First-principles data

r2SCAN+rVV10 gives BF<sub>3</sub> on GaN(0001) with the top Ga atoms 75% OH- and 25% H<sub>2</sub>O-covered (non-dissociative adsorption, θ = 0.95 nm⁻²) (remark: the slab has an unscreened polarization field; the surface is metastable, as it has a lower form) a minimum B-O distance between adsorbate B and surface O of 1.49 angstrom, a shortest H-bond distance r(H···F), surface O-H donor of 1.77 angstrom and a maximum change in B–F bond length upon adsorption of 0.118 angstrom.